a-TiO2 with a surface OH coverage of 4.1 per nm², reaction MoCl5 → MoCl4* + Cl* at a full inhibitor layer of acetylacetone (enol) (bound by Hacac + OH* → C5H7O2* + H2O; 2.0 per nm²), 1.46 nm² cell | r2SCAN+rVV10 (remark: not checked against measurements; from a constrained structure, not a true saddle; one patch of a glass that a learned potential made; the top may be a constrained point on the way into the layer) | transition-state energy relative to the separated reactants: -0.80 eV | shift of the transition-state energy by the inhibitor, inhibited less uninhibited surface, each at its best site: 0.61 eV